Simulation summary

When Na2FeBr4 in #65 is calculated with LAK (remark: doubtful: it includes the strain energy of another functional's geometry), the heat of formation is -1.5 eV per atom.

We ran PBEsol+DMFT on Sc4PdNi2Cu in #166 and found that its largest screened d-shell local moment in the paramagnetic phase is 0.067 Bohr magnetons, its largest instantaneous d-shell moment m_inst is 1.010 Bohr magnetons and its quasiparticle mass enhancement factor m*/m_b is 1.087.

When Mg3Ga2O6 in #160 is calculated with DFT (PBEsol), the second-order elastic constant C33 is 244.9 GPa, the second-order elastic constant C44 is 49.15 GPa, the polycrystalline Poisson's ratio ν (Hill average) is 0.358, the polycrystalline longitudinal sound velocity is 7.148 km/s, the polycrystalline shear wave velocity is 3.365 km/s and the elastic-constant Debye temperature T_D is 505.2 K.

We ran DFT (PBEsol) on CaHfV2O8 in #119 and found that its heat of formation is -2.9 eV per atom.